[r2SCAN meta-GGA] AsCa2Pd4Sn3 (P-4m2): C11 = 95.7 GPa, C12 = 72.6 GPa, C13 = 85.9 GPa, C33 = 116 GPa, C44 = 8.0 GPa, C66 = 14.0 GPa
[r2SCAN meta-GGA] Ba3Ge2MgO8 (P-3m1): DOS effective mass m_d* of the conduction band = 0.40 m_e, conduction band effective density of states N_c at 300 K = 6.4e+18 per cm³, energy distance from the lowest conduction band to the next = 0.92 eV, effective mass of a hole (m*_h) = 5.2 m_e, hole DOS effective mass = 7.5 m_e, valence band effective density of states N_v at 300 K = 5.1e+20 per cm³
[r2SCAN meta-GGA] Cu3Pt (Pm-3m): B_0 = 190 GPa
[r2SCAN shifted to the HSE06 gap] AgAu2F8Tl (I-4): threshold energy for direct absorption of 1 per micrometer = 3.04 eV, theoretical excess of the optical onset over the energy gap = 0.02 eV, threshold energy for direct absorption of 10 per micrometer = 3.06 eV, absorption coefficient at 589 nm from direct transitions = 0.00 per μm, ideal solar cell efficiency η (thickness L = 0.5 μm, direct absorption) = 4.1 %